Computed values

formula & space group & case & theory & average volume per atom [Å³/atom] \\
\hline
Al2GaBN4 & P3m1 & at 6 GPa & MACE-MPA-0 (machine-learned potential) & 9.5 \\
ordered Ta0.75Nb0.25As0.75P0.25 & C2 & +1.6% biaxial strain in the (001) plane & PET-MAD-S 1.6+D3(BJ) (machine-learned potential) & 17.1 \\